Q: What does r2SCAN+rVV10 give for fcc Au(100) grown on tetragonal CaO<sub>2</sub>(001)?
A: The shortest nearest-neighbor distance across the interface is 2.72 Å and the interface dipole potential step ΔV is 0.918 eV.